SnSi2Ge3 (space group P3m1, #156), uniaxially strained by +1% along [0001] by SevenNet-l3i5 (machine-learned potential) => mean atomic volume 24 A^3/atom
Zr4C3N (space group R-3m, #166) by revTPSS => density of states N(E) averaged over approximately E_F ± 0.2 eV 0.168 states/eV per atom